First-principles data

Within PBEsol, trigonal InAuZrCl6 in P3m1 is found to have a ΔHf of -1.2 eV/atom.
Within optPBE-vdW, orthorhombic Zr5In3 in Cmmm is found to have a ΔHf of -0.2 eV/atom.
MgCd2S2Se in P1 was studied in PBEsol (remark: doubtful: it relaxed to a cell whose proportions differ from the given one's by over 8%), where its ΔHf equals -0.8 eV/atom.
Within PET-OMAD-S (machine-learned potential), triclinic CaAgI5Br in P1 is found to have a ΔHf of -0.8 eV/atom.
W2IrNiCu2Al2 in P-4m2 was studied in HSE06 (remark: doubtful: it includes the strain energy of another functional's geometry), where its ΔHf equals 0.0 eV/atom.
Within AM05, hexagonal SrPt3Cu2 in P6/mmm is found to have a ΔHf of -0.5 eV/atom.
Within LAK, orthorhombic Sn3Si2Ge in Imm2 (remark: doubtful: it includes the strain energy of another functional's geometry) is found to have a ΔHf of 0.1 eV/atom.
tetragonal Sc3IrRuTl in I4/mmm was studied in SG4, where its ΔHf equals -0.7 eV/atom.
tetragonal Hf4CuZn in P4/mmm was studied in PBEsol, where its ΔHf equals -0.2 eV/atom.
Within r²SCAN, monoclinic Hg2InAlBr4 in Cm is found to have a ΔHf of -0.9 eV/atom.
Within r²SCAN, rhombohedral ScNaSe2 in R3m is found to have a ΔHf of -1.7 eV/atom.
tetragonal LaGa2Al2 in I4/mmm was studied in vdW-DF3-opt2, where its ΔHf equals -0.5 eV/atom.